Calculated properties

Compound & Space group & Case & Method & Unit-cell edge length a [Å] & Lattice parameter b [Å] & c [Å] & Volumetric mass density [g cm⁻³] & Average nearest-neighbor distance ⟨d_NN⟩ [Å] & Shortest bond length from Zr to its first coordination sphere [Å] \\
\hline
HfZrTi2O8 & Cm, No. 8 & -2.4% biaxial strain parallel to (001) & r2SCAN & 10.59 & 3.832 & 7.814 & 5.434 & 1.955 & 1.996 \\